- Fe2Co5 (C2/m): PBE net magnetic moment 1.9 μB/atom
- CoAu3 (Pm-3m): PBEsol (remark: not the ground state) net magnetic moment 0.4 μB/atom
- Fe2PCl (P4mm), 2D sheet, 2 layers: rev-vdW-DF2 net magnetic moment 1.1 μB/atom
- (110)-oriented monoclinic Cr3Se4 surface, 7.0 Å film: RPBE net magnetic moment 1.4 μB/atom
- CoFe (Cmmm): PBEsol net magnetic moment 2.1 μB/atom; vs expt.: CoFe (CuZn type, Pm-3m): saturation moment per atom 2.35 μB (0 K, ordered state)
- (001)-oriented Mn2SiGe surface (P2_1), 4.6 Å film: r²SCAN net magnetic moment 1.5 μB/atom
- CoCu (P4/mmm): revTPSS net magnetic moment 0.9 μB/atom
- (11-20)-oriented NiFe surface (R-3m), 7.4 Å film: PBEsol net magnetic moment 1.7 μB/atom
- LiFeO2 (I41/amd), (001) surface, 6.1 Å film: PBEsol net magnetic moment 1.0 μB/atom
- (0001)-oriented Mn3Sn surface (P6_3/mmc), 8.5 Å film: PBEsol net magnetic moment 1.6 μB/atom
- Mn2IrGe (F-43m): r²SCAN net magnetic moment 1.8 μB/atom
- Cu2ReBr6 (R-3), 2D sheet, 1 layer: rev-vdW-DF2 net magnetic moment 0.3 μB/atom